| crystal | space group | functional | result |
|---|---|---|---|
| Ba4Mo3O12Sr | Immm, orthorhombic | r2SCAN+U | distance to the next valence band of its spin 0.60 eV |
| Rb2Er2ZrS6 | C2/m | r2SCAN+rVV10 | nearest neighbours (Zr–S) 2.59 Å; nearest neighbours (Er–S) 2.70 Å; nearest neighbours (Rb–S) 3.28 Å |
| FeNi3Te4 | P-43m, cubic | r2SCAN | plasma frequency 2.20 eV; rms Fermi velocity 2.63 ×10⁵ m/s; resistivity times mean free path 29.3 ×10⁻¹⁶ Ω m² |
| BiGaSe3 | P21/m | r2SCAN+rVV10 | formation energy -0.46 eV per atom |
| Na2BO2(OH) | Pnma | r2SCAN | electrons per atom (filled shells, H 1s) 0.4; band centre from the valence band top (filled shells, H 1s) -6.79 eV; electrons per atom (filled shells, B 2p) 1.1; band centre from the valence band top (filled shells, B 2p) -3.97 eV; electrons per atom (filled shells, O 2p) 5.1; band centre from the valence band top (filled shells, O 2p) -2.52 eV |
| CuHf2Mo | P4/mmm, tetragonal | r2SCAN | states at Fermi level with spin-orbit coupling 0.84 per eV per atom |
| Ca3Ru2Zn9 | Immm, orthorhombic | r2SCAN | reflectance (450 nm) 59 %; reflectance (550 nm) 59 %; reflectance (633 nm) 61 %; reflectance (650 nm) 62 % |
| Cs2F12RbV3 | P-1, triclinic | r2SCAN+U | bulk modulus 33 GPa |
| Cl12Cs3Pb4 | Im-3, cubic | r2SCAN+rVV10 | absorption of a small sphere in water (400 to 700 nm) 3.6 μm²/μm³; absorption of a small sphere in water (700 to 1350 nm) 1.5 μm²/μm³ |
| AuF6Pt | P-1, triclinic | r2SCAN | hole mass (at 17° from [111]) 6.8 m_e; hole mass (at 26° from [01−1]) 8.0 m_e; hole mass (at 25° from the normal to the bc plane) 12 m_e |
| CuGaGe2Sr | I-4m2, tetragonal | r2SCAN | absorption of a small sphere in water (400 to 700 nm) 12 μm²/μm³; absorption of a small sphere in water (700 to 1350 nm) 6.2 μm²/μm³ |
| PbLaFe2O6 | Imm2 | r2SCAN+U | plasma frequency 2.50 eV; rms Fermi velocity 5.05 ×10⁵ m/s; resistivity times mean free path 41.7 ×10⁻¹⁶ Ω m²; lowest plasma frequency 2.34 eV; highest plasma frequency 2.61 eV; resistivity times mean free path along best axis 38.6 ×10⁻¹⁶ Ω m² |